At the PBEsol level, hydrogen at the Σ5 (001) twist grain boundary in face-centered cubic copper (one solute per 0.64 nm² of boundary area) (remark: only its sign in r2SCAN was checked against measurements) shows a ΔW_sep per solute atom (Rice-Wang), as-cleaved solute site, negative for embrittlement of -0.32 eV. At the r²SCAN level, Li at the coincidence interface of Cu(111) with N-terminated TiN(111) (one solute atom per 0.66 nm², matched at 4:3 surface cells, rotated by 30°, TiN strained by -2.4% and -2.4%) (remark: this method missed its lab check; an idealized interface, with no sites tried inside the TiN) shows a Rice-Wang embrittlement energy per solute atom, signed negative for embrittlers and positive for cohesion enhancers, solute ending up on the Cu fracture surface of 0.32 eV and a W_sep(segregated) − W_sep(clean), solute on the Cu free surface of 0.08 J m-2. According to r²SCAN+rVV10, Sn at the coincidence interface of Mo(110) with two sheets of graphene (one solute atom per 1.12 nm², matched at 16:22 surface cells, rotated by 6.2°, graphene strained by -0.1% and -2.6%) (remark: the same calculation in r2SCAN missed its lab check; an idealized interface, with no sites tried inside the graphene) has a Rice-Wang embrittlement energy per solute atom, signed negative for embrittlers and positive for cohesion enhancers, solute ending up on the Mo fracture surface of -0.90 eV and a W_sep(segregated) − W_sep(clean), solute on the Mo free surface of -0.13 J m-2. At the r²SCAN level, Mn_Sc at the CSL interface between Al3Sc(111) and 3C-SiC(111) with Si termination of the 3C-SiC (Γ = 1/1.16 atoms/nm², 4:13 interface supercell, twisted by 13.9°, SiC lattice strained 4.1% and 4.1%) (remark: this method missed its lab check; an idealized interface, with no sites tried inside the SiC; the conductor would break within itself first; includes a transfer of charge that parted faces wouldn't have) shows a ΔW_sep per solute atom (Rice-Wang), solute on the SiC fracture surface, negative for embrittlement of 2.16 eV and a W_sep(segregated) − W_sep(clean) per unit area, solute on the SiC fracture surface of 0.30 J m-2. According to RPBE, NiAl (CsCl prototype), Σ5 (210)[001] symmetric tilt GB, W on Ni site (one solute per 0.73 nm² of boundary area) (remark: not checked against measurements) has a Rice-Wang strengthening energy per solute atom (positive = strengthening, negative = embrittling), solute in its most stable site on either fracture surface of -0.10 eV. At the r²SCAN level, Co-site Al at the commensurate B20 CoSi(001)/TiN(111) heterointerface, Ti-terminated on the TiN side (Γ = 1/1.15 atoms/nm², 6:15 interface supercell, twisted by 0°, TiN lattice strained 1.5% and -2.4%) (remark: this method missed its lab check; an idealized interface, with no sites tried inside the TiN; r2SCAN probably overstates its magnetism; the host has moments that may be an artifact; the interface was relaxed in a higher electronic state; the conductor would break within itself first) shows a ΔW_sep per solute atom (Rice-Wang), solute on the CoSi fracture surface, negative for embrittlement of -0.04 eV and a W_sep(segregated) − W_sep(clean) per unit area, solute on the CoSi fracture surface of -0.01 J m-2. At the PBEsol level, Mn substituting for Mo at the coincidence interface of tetragonal MoSi2(110) with N-terminated TiN(111) (one solute atom per 0.71 nm², matched at 4:9 surface cells, rotated by 0.1°, TiN strained by 0.9% and 0.6%) (remark: the same calculation in r2SCAN missed its lab check; an idealized interface, with no sites tried inside the TiN; a lower, rearranged form isn't counted; the host has moments that may be an artifact; the fracture surfaces are metastable) shows a ΔW_sep per solute atom (Rice-Wang), solute on the MoSi2 fracture surface, negative for embrittlement of -0.57 eV. At the r²SCAN level, RhAl (CsCl prototype), Σ5 (310)[001] symmetric tilt GB, Nb on Al site (one solute per 0.84 nm² of boundary area) (remark: not checked against measurements) shows a ΔW_sep per solute atom (Rice-Wang), as-cleaved solute site, negative for embrittlement of 0.46 eV, a change in work of separation per unit area (solute left in its as-cleaved position) of 0.09 J m-2 and a surface binding energy of the solute with respect to a substitutional site in bulk RhAl, solute left in place on cleavage, negative for binding of -0.68 eV. According to r²SCAN, H segregated to the coincidence interface between Cu(111) and N-terminated wurtzite AlN(000-1) (Γ = 1/0.72 atoms/nm², 13:9 interface supercell, twisted by 13.9°, AlN lattice strained -2.2% and -2.2%) (remark: this method missed its lab check; an idealized interface, with no sites tried inside the AlN; the cell's two interfaces act on each other across the thin layer; the fracture surfaces are metastable; the conductor would break within itself first) has a Rice-Wang embrittlement energy per solute atom, signed negative for embrittlers and positive for cohesion enhancers, solute ending up on the Cu fracture surface of 0.34 eV and a W_sep(segregated) − W_sep(clean), solute on the Cu free surface of 0.08 J m-2. At the PBEsol level, NiAl(110)/SiO2(0001) coincidence interface (α-quartz, O-terminated), Ta on Al site (Γ = 1/1.74 atoms/nm², 15:8 interface supercell, twisted by 30°, SiO2 lattice strained 2.9% and 0.8%) (remark: the same calculation in r2SCAN missed its lab check; an idealized interface, with no sites tried inside the SiO2; the partner has distorted; the fracture surfaces are metastable; the conductor would break within itself first; the bare oxygen-rich face may have a lower form) shows a ΔW_sep per solute atom (Rice-Wang), solute on the NiAl fracture surface, negative for embrittlement of 0.62 eV. At the PBEsol level, RuAl(110)/SiO2(0001) coincidence interface (α-quartz, O-terminated), Si on Al site (Γ = 1/1.26 atoms/nm², 10:6 interface supercell, twisted by 0°, SiO2 lattice strained 1.1% and -1%) (remark: the same calculation in r2SCAN missed its lab check; an idealized interface, with no sites tried inside the SiO2; the partner has distorted; the interface was relaxed in a higher electronic state; the conductor would break within itself first; the fracture surfaces are metastable; the bare oxygen-rich face may have a lower form) shows a ΔW_sep per solute atom (Rice-Wang), solute on the RuAl fracture surface, negative for embrittlement of 0.06 eV. According to r²SCAN, Ni segregated to the (21-31) twin boundary of hcp Ru (one solute per 0.93 nm² of boundary area) (remark: only its sign was checked against measurements; the host has moments that may be an artifact) has a Rice-Wang strengthening energy per solute atom (positive = strengthening, negative = embrittling), solute in its most stable site on either fracture surface of -0.30 eV and a segregation-induced change in ideal work of fracture per unit area, solute at its most stable site on either fracture surface of -0.05 J m-2.